O vacancy with added H and F near the interface of orthorhombic Hf0.5Zr0.5O2(100) on amorphous SiO2, located 0.7 Å inside the orthorhombic Hf0.5Zr0.5O2 layer from interface 1 by TASK (remark: one site in one model; its depth differs with its charge; the same calculation in HSE06 missed its lab check) → CTL (+2/0) relative to the o-Hf0.5Zr0.5O2 VBM 3.70 eV, CTL (0/-2) relative to the o-Hf0.5Zr0.5O2 VBM 4.87 eV
an O vacancy near the interface of orthorhombic Hf0.5Zr0.5O2(100) on amorphous Al2O3, 2.3 Å into the amorphous Al2O3 from interface 1, at a site bonded to 3 Al by HISS (remark: one site in one model; a lower structure may be missing; the same calculation in HSE06 missed its lab check) → CTL (+2/0) relative to the o-Hf0.5Zr0.5O2 VBM 4.83 eV